| crystal | space group | theory | Debye characteristic temperature from elastic data [K] |
|---|---|---|---|
| Ca6O5F | C2/m | GGA-PBEsol | 628.5 |
| Rb2KTaNb2O9 | P3m1 | N12 | 317.6 |